First-principles data

- CuCd2InS4 [I-42m], (100) surface, 8.5 Å film: GGA-PBEsol electron affinity χ 4.02 eV
- Sb6S4Te5 [C2/m], 2D form, 2L: rVV10 electron affinity χ 4.95 eV
- (001) bismuth indate surface [Pnma], film thickness 5.6 Å: r²SCAN+rVV10 electron affinity χ 2.79 eV
- Sb3AsS6, neutral As-on-Sb antisite (3-fold site) in a sheet, 40-atom cell: HISS (remark: doubtful) electron affinity χ 4.32 eV
- Ag2SO3 [P21/c], (001) surface, 14.1 Å film: r²SCAN electron affinity χ 3.46 eV
- (010) GeSiO4 surface [Cmmm], film thickness 9.2 Å: r²SCAN+D3(BJ)-ATM electron affinity χ 5.02 eV
- (11-20) RbNbCl6 surface [R-3m], film thickness 14.4 Å: HSE12s electron affinity χ 5.15 eV
- (11-20) BaCuSb surface [P63/mmc], film thickness 9.1 Å: WC electron affinity χ 2.70 eV
- (001) CsZnI3 surface [C2/m], film thickness 12.3 Å: r²SCAN electron affinity χ 2.02 eV
- (100) Rb2PBr5 surface [I4mm], film thickness 11.6 Å: mBEEF electron affinity χ 3.49 eV
- (11-20) RuTlF6 surface [R-3m], film thickness 7.7 Å: GGA-PBEsol electron affinity χ 6.74 eV
- MgHg4Se5 [I-4m2], (100) surface, 8.7 Å film: GGA-PBEsol electron affinity χ 4.71 eV
- Si2GeN4 [P21/m], (010) surface, 5.9 Å film: r²SCAN electron affinity χ 4.39 eV
- SrH2S2 [P-3m1], 2D form, 4L: BEEF-vdW electron affinity χ 1.88 eV
- (010) Pb5SnS6 surface [C2/m], film thickness 12.5 Å: GGA-PBEsol electron affinity χ 3.46 eV
- (100) Sr2CdAs2 surface [Cmc21], film thickness 6.6 Å: DFT-LDA electron affinity χ 3.35 eV
- ilmenite-type ZnSnO3 [R-3], (0001) surface, 9.4 Å film: DFT-LDA electron affinity χ 5.28 eV
- scandium iodide [R-3], 2D form, 2L: HSE06+D3 electron affinity χ 3.64 eV
- (100) OsSbTe surface [P21/c], film thickness 12.1 Å: optB88-vdW electron affinity χ 4.58 eV
- (11-20) lanthanum indate surface [P63/mmc], film thickness 7.6 Å: r²SCAN electron affinity χ 2.60 eV
- calcium iodide [R-3m], 2D form, 1L nanosheet: GGA-PBEsol electron affinity χ 2.91 eV
- (11-20) Hg2Zn3Se2Te3 surface [R3m], film thickness 6.5 Å: BEEF-vdW electron affinity χ 4.41 eV
- Rb4PtAs2 [R-3m], (11-20) surface, 14.5 Å film: r²SCAN+SOC electron affinity χ 2.10 eV
- Sb4STe5 [Cm], 2D form, 3L: HSE06+D3 (remark: doubtful) electron affinity χ 4.12 eV
- (110) SrCaGe surface [F-43m], film thickness 5.2 Å: PBEsol+D3(BJ) electron affinity χ 1.45 eV
- (010) Ag2HgGeS3Se surface [Cm], film thickness 11.9 Å: rMS-RPBEl electron affinity χ 4.75 eV
- (100) RaAgPoF surface [P4/nmm], film thickness 4.7 Å: r²SCAN electron affinity χ 2.76 eV
- (010) σ-nickel pyrophosphate surface [P21/c], film thickness 4.9 Å: r²SCAN+rVV10 (remark: not the ground state) electron affinity χ 5.17 eV
- (101) tetragonal silver tantalate surface, film thickness 6.4 Å: HSE electron affinity χ 3.35 eV
- (001) Fr5HF4 surface [I4/m], film thickness 12.3 Å: GGA-PBEsol electron affinity χ 0.73 eV
- Sr2AuBi, (110)-oriented slab, ≈8 Å thick, Bi → Sb substitution at the outermost Bi sites: HSE12s+SOC electron affinity χ 2.95 eV
- (100) Ge2Si surface [P2/m], H-capped slab of thickness 10.3 Å: DFT-LDA electron affinity χ 3.47 eV